DFT results

When copper-site lithium (Li_Cu) in Al3 Cu2 (space group P-3m1) (1 in 12) is calculated with DFT (LDA) (remark: doubtful: it includes the strain energy of another functional's geometry), the substitution energy is 0.55 eV.
We ran DFT (LDA) on Co substituting for Ni in Zr2NiAl8 (space group P4/mmm) (1 in 4) and found that its density of states within about 0.4 eV of the Fermi level is 0.383 states/eV per atom.
We ran DFT-r2SCAN on zirconium-site niobium (Nb_Zr) in B4 V1 Zr1 (space group P6/mmm) (1 in 4) and found that its reflectance at 589 nm is 51.51 %, its refractive index at 589 nm is 2.434, its extinction coefficient at 589 nm is 2.879, its refractive index at 193 nm is 1.939 and its extinction coefficient at 193 nm is 1.892.
When a neutral tellurium antisite on the selenium site (Te_Se) (site 1 of 4) in Mn3 Se4 Te2 (space group P3m1) (36-atom cell) is calculated with HISS, the largest spin moment on one atom is 4.094 μB.